Computed values

crystal & symmetry & system & functional & remark & energy of the lowest plasmon for the best-conducting or the mean polarisation [eV] \\
\hline
Sr2Pt & R-3m & - & r2SCAN, for the best-conducting or the mean polarisation & - & 5.62 \\
TiSF & No. 59 & - & r2SCAN, for the best-conducting or the mean polarisation & - & 2.47 \\
intermetallic CaMgAg & No. 189 & - & r2SCAN, for the best-conducting or the mean polarisation & above a zero of ε1 at 4.96 eV that is too damped to count & 9.12 \\
SrSb & P63/mmc & - & r2SCAN, for the best-conducting or the mean polarisation & above a zero of ε1 at 3.30 eV that is too damped to count & 11.57 \\
Li2Hg3PbBi4 & P4/mmm & wavelength: 633, thickness: 10 & PBEsol, for the best-conducting or the mean polarisation & - & 4.97 \\
Hg2NbS2 (mercury niobium sulfide) & No. 36 & - & r2SCAN+rVV10, for the best-conducting or the mean polarisation & - & 16.51 \\
Zr6MoTe2 & P-62m & wavelength: 633, thickness: 10 & PBEsol, for the best-conducting or the mean polarisation & above a zero of ε1 at 0.60 eV that is too damped to count & 17.75 \\
Na2InSn & Pmmm & - & r2SCAN+rVV10, for the best-conducting or the mean polarisation & - & 3.24 \\
Ti3O4F2 & P4/mmm & wavelength: 633, thickness: 10 & PBEsol, for the best-conducting or the mean polarisation & - & 2.28 \\
Sc4AsS3 & No. 139 & - & r2SCAN, for the best-conducting or the mean polarisation & above a zero of ε1 at 2.08 eV that is too damped to count & 18.97 \\
MnP-type IrSi & No. 62 & wavelength: 633, thickness: 10 & r2SCAN, for the best-conducting or the mean polarisation & - & 23.51 \\
Na2Nb3O6 (sodium niobium oxide) & No. 189 & - & r2SCAN, for the best-conducting or the mean polarisation & - & 0.96 \\
Ca2Bi5Sb (calcium bismuth antimonide) & No. 123 & - & r2SCAN, for the best-conducting or the mean polarisation & - & 13.47 \\
ZrSiS & No. 129 & - & r2SCAN+rVV10, for the best-conducting or the mean polarisation & above a zero of ε1 at 1.09 eV that is too damped to count & 19.99 \\
KCu4P2 & R-3m & wavelength: 633, thickness: 10 & r2SCAN+rVV10, for the best-conducting or the mean polarisation & - & 1.44 \\
ordered Hg0.5Cd0.5 & No. 191 & wavelength: 633, thickness: 10 & r2SCAN, for the best-conducting or the mean polarisation & - & 7.22 \\
YRu2OsB2 & Cmmm & - & r2SCAN, for the best-conducting or the mean polarisation & - & 10.19 \\
CsNa2MgP (cesium sodium magnesium phosphide) & No. 129 & - & r2SCAN+rVV10, for the best-conducting or the mean polarisation & - & 1.91 \\
Sr2TaTcO6 (strontium tantalum technetium oxide) & No. 225 & - & r2SCAN, for the best-conducting or the mean polarisation & - & 1.36 \\
Li3NbPd2 & P4/mmm & - & r2SCAN, for the best-conducting or the mean polarisation & - & 9.93 \\
HfCuSi2 (hafnium copper silicide) & No. 129 & - & r2SCAN+rVV10, for the best-conducting or the mean polarisation & - & 18.83 \\
B2 PtAl & Pm-3m & - & r2SCAN, for the best-conducting or the mean polarisation & - & 19.66 \\
intermetallic CaMgIn4Sn2 & No. 123 & - & r2SCAN, for the best-conducting or the mean polarisation & - & 12.31 \\
CaIn2Sn & P4/mmm & wavelength: 499, thickness: 10 & r2SCAN, for the best-conducting or the mean polarisation & - & 12.22 \\